[rev-vdW-DF2] Al2Cd intermetallic (No. 139): volume = 19.1 Å³ per atom